First-principles data

[DFT (r2SCAN)] glassy InGaZnO4, Ga atom (bonded to 4 O; 3.43 Å from the defect) at an O vacancy holding two H (charge 0; as two H on metals; the missing O was bonded to 1 In, 1 Ga and 1 Zn; nearest metals Ga at 1.8 Å, Zn at 2.2 Å, In at 2.3 Å, Zn at 2.8 Å and Ga at 3.6 Å) (remark: not checked against measurements; a learned potential made the glass; includes a lasting rearrangement of the glass; with the core hole its sign may differ): initial-state Ga 1s core-level shift (CLS) from the mean Ga binding energy in the defect-free film = -0.30 eV, initial-state chemical shift of the Ga 1s XPS binding energy from the same atom's defect-free value = 0.17 eV